Formula & Symmetry & System & Functional & Remark & Change in relaxed work of separation per Ti atom (bulk-to-surface segregation energy, negative if embrittling) [eV] & Relaxed (W$_{sep}$ − W$_{sep}$,pure)/W$_{sep}$,pure [%] & Griffith work of fracture after relaxation (both fracture surfaces together) [J/m2] \\
\hline
molybdenum disilicide & I4/mmm & decohesion at a (001) layer of titanium atoms substituting for molybdenum, C11b structure, Ti sheet of 2.44 nm⁻² or 1 per 4 primitive surface cells, uncharged cell, fracture plane between atomic layers spaced 1.33 Å, Si outermost on each face & RPBE on rescaled r2SCAN geometries & not checked against measurements & -0.78 & -6.9 & 4.05 \\